| formula | system | theory | remark | segregation energy from a substitutional site in bulk RuAl (negative if bound) [eV] |
|---|---|---|---|---|
| Co substituting for Al at the Σ7 (321)[-111] symmetric tilt grain boundary in CsCl-type RuAl | substituting for Al 2.3 Å from the boundary plane, one solute atom per 1.00 nm² | DFT (r2SCAN) | not checked against measurements | -0.06 |
| Si-for-Ru substitution at the CSL interface of RuAl(110) and TiN(111) (N-terminated) | Ru-site substitutional solute 0.7 Å off the interface plane, 1 solute per 1.64 nm², 13:21 surface-cell ratio, 11.3° in-plane rotation, TiN under 1.7% and -1.2% strain | DFT (r2SCAN) | not checked against measurements; an idealized interface, with no sites tried inside the TiN | -1.09 |